Simulation summary

dissociative electron ionisation of isolated CF3OCHF2 (products: CHF2O, CF3⁺, 2 e⁻), parent molecule: difluoromethyl trifluoromethyl ether by r2SCAN-D4//ωB97X-D3(BJ) -> Eth (thermochemical, 0 K) 13.23 eV